Calculated properties

When Ruddlesden–Popper Sr3Ti2O7 in I4/mmm is calculated with r²SCAN, the formation energy is -3.40 eV/atom.

We ran r²SCAN+U+rVV10 on Al2VO5 in C2/c, No. 15 and found that its net magnetic moment is 0.00 μB/atom.

We ran r²SCAN on the (100) surface of magnesium nitride in Pn-3m, No. 224 and found that its ionization energy is 3.41 eV.

When Fe5Co6Ge in Immm, No. 71 is calculated with r²SCAN, the volume is 11.5 Å³/atom.

We ran r²SCAN+U on VMo2O6 in P42/mnm, No. 136 and found that its formation energy is -2.18 eV/atom.

When Nb4FeP in P4/nbm, No. 125 is calculated with r²SCAN, the bulk modulus is 195 GPa.

When diphosphorus tetrachloride in P21/c, No. 14 is calculated with rev-vdW-DF2, the formation energy is -0.69 eV/atom.

When Fe2Pt in I4/mmm, No. 139 is calculated with r²SCAN, the theoretical band gap is 0.00 eV.

We ran r²SCAN on the (100) surface of Sr2YCu2GaO7 in Ima2, No. 46 (remark: may be polar) and found that its surface energy is 1.32 J/m2.

We ran r²SCAN on the (31-3) surface of PtIn in C2/m, No. 12 and found that its work function is 4.58 eV.

We ran r²SCAN on zinc hexafluorostannate in Fm-3m, No. 225 and found that its net magnetic moment is 0.00 μB/atom.

When BaMg2Se3 in Immm, No. 71 is calculated with r²SCAN+rVV10, the density is 4.48 g/cm³, the energy above competing phases is 34 meV/atom and the cohesive energy is 4.08 eV/atom.